Calculated properties

HF-loaded (6.1 per nm²) GaN(10-10) with one OH bound to each top Ga and one H bound to each top N (0.99 nm^2 surface supercell) was studied in r2SCAN+rVV10 (remark: a rebuilt layer, which a real surface needn't reach), where its ⟨q_Bader⟩, added H, CN_O = 1 equals 0.60 e and its d(H-O), mean for added H bonded to 1 O equals 0.969 Å.

A free-standing 1.06 nm diameter [0001] nanowire of Ni2Al3 (P-3m1) (32 atoms per repeat, as Al19Ni13) was studied in RPBE on rescaled r2SCAN geometries, where its g(E_F), electronic density of states per atom at the Fermi level equals 0.643 states/(eV atom).

The Y_Zr-Ta_Hf associate in ordered Hf0.5Zr0.5O2 (No. 7) (polar orthorhombic phase, Hf and Zr in alternate (001) planes, charge 0, atom: O with 1 Ta at 1.96 Å, 1 Zr at 2.16 Å and 1 Y at 2.19 Å, 2.0 Å from the defect) was studied in r2SCAN ΔSCF (remark: such values missed their lab check), where its oxygen 1s core-electron binding energy minus its value at the same site in the defect-free lattice equals 0.08 eV, its ΔE_B(O 1s) relative to the perfect-crystal O site average equals -0.14 eV, its initial-state component of the oxygen 1s XPS chemical shift, referenced to the same crystallographic site in the defect-free host equals 0.07 eV and its final-state term of the O 1s CLS (referenced to the equivalent site in the defect-free bulk) equals 0.01 eV.

the gas-phase protolysis NbCp(CO)4 + HCl → NbCl(CO)4 + CpH was studied in transition-state theory with Eckart tunneling on ωB97M-V//ωB97X-D3(BJ) (remark: this method missed its lab check on rates; a lower saddle may exist), where its log₁₀ of the second-order rate constant (cm³ molecule⁻¹ s⁻¹) in the infinite-pressure limit at 100 °C equals -34.4, its log₁₀ of the second-order rate constant (cm³ molecule⁻¹ s⁻¹) in the infinite-pressure limit at 200 °C equals -29.9, its log₁₀ of the second-order rate constant (cm³ molecule⁻¹ s⁻¹) in the infinite-pressure limit at 300 °C equals -27.0 and its log₁₀ of the second-order rate constant (cm³ molecule⁻¹ s⁻¹) in the infinite-pressure limit at 400 °C equals -24.9.

An In atom (bonded to 6 O; 2.96 Å from the defect) at interstitial H (charge +1; as a hydroxyl; nearest metals Zn at 2.4 Å, In at 2.6 Å, In at 2.8 Å, In at 2.9 Å and In at 3.0 Å) in amorphous In-Zn-O with In:Zn = 2:1 was studied in r2SCAN (remark: such values missed their lab check, which had only other elements; a learned potential made the glass; the structure isn't a minimum in HSE06), where its C_Q (e²qQ/h) of ¹¹⁵In equals -216 MHz and its quadrupolar asymmetry parameter η_Q equals 0.08.

A Ga atom (bonded to 4 O; 3.98 Å from the defect) at an O vacancy (charge 0; the missing O was bonded to 1 In and 2 Ga; nearest metals Ga at 1.8 Å, In at 1.8 Å, Ga at 2.6 Å, Ga at 3.3 Å and Ga at 3.3 Å) in amorphous oxide with a metal composition of In:Ga:Zn = 1:4:1 was studied in r2SCAN (remark: such values missed their lab check; a learned potential made the glass), where its gallium-71 quadrupolar coupling C_Q equals 18.9 MHz and its quadrupolar asymmetry parameter η_Q equals 0.65.

Within HSE06 on r2SCAN+rVV10 geometries, layered hexagonal (held flat) GaN with Zn on 8.33% of the cation sites and Si on 8.33% of the cation sites (clamped to the wurtzite phase's (0001) plane at -2% biaxial strain, one quasi-random Ga40Zn4Si4N48 cell) (remark: not checked against measurements) is found to have an energy relative to the wurtzite film of 648.6 meV per formula unit.

Within PBEsol on r2SCAN geometries, a recoiling F atom in AlF3 (α-AlF3 structure, bonded to 2 Al, 176-atom cell at 0 K, kicked along [0.7 0.3 -1 0.95], 28° from pointing at a bonded neighbour, on a line that passes 0.8 Å from the F atom 5.0 Å ahead, one trajectory after a recoil of 42.8 eV) (remark: not checked against measurements) is found to have a maximum potential energy along the trajectory relative to the perfect crystal of 26.22 eV.